{"compound": "manganese selenide", "space_group": "Cmc2_1, no. 36", "method": "HSE06", "largest on-site spin moment [μB]": 4.268}
{"compound": "Sn3MnCs2O9", "space_group": "P6_3/mmc, no. 194", "method": "r²SCAN", "largest on-site spin moment [μB]": 2.940}
{"compound": "tetragonal rutile vanadium dioxide", "method": "HSE03", "largest on-site spin moment [μB]": 1.044}
{"compound": "NiSnO2Cl2", "system": "sheet, +1.5% uniaxial strain along a shortest lattice vector", "method": "revPBE", "largest on-site spin moment [μB]": 1.566, "strain energy [meV/atom]": 1.542, "2D uniaxial stress σ (positive in tension) [N/m]": 1.555}
{"compound": "Y8CoIn3", "space_group": "P63mc", "method": "PBE", "largest on-site spin moment [μB]": 0.000}
{"compound": "CrTi2Ag6F18", "space_group": "P-3m1, no. 164", "method": "r²SCAN", "largest on-site spin moment [μB]": 2.790}
{"compound": "Y2Mn2O7", "space_group": "Fd-3m", "system": "-1.5% biaxial strain in the (001) plane", "method": "SCAN", "largest on-site spin moment [μB]": 2.777}
{"compound": "EuO", "space_group": "R3m", "method": "PBEsol", "remark": "not the ground state", "largest on-site spin moment [μB]": 6.489, "lab value": "EuO (rock salt, Fm-3m): ordered moment 6.9 μB (for Eu)"}
{"compound": "GdGaAl2O6", "space_group": "Cm", "system": "on the lattice of InGaAl2O6", "method": "PBEsol", "largest on-site spin moment [μB]": 6.616}
{"compound": "FeZrHf4As9", "space_group": "P4/n, no. 85", "method": "PBE", "largest on-site spin moment [μB]": 1.570}
{"compound": "FeBr2", "system": "sheet", "method": "HSE06", "largest on-site spin moment [μB]": 3.617}
{"compound": "GaOs2Gd2B2", "space_group": "C2/c, no. 15", "method": "PBE+U", "largest on-site spin moment [μB]": 6.940}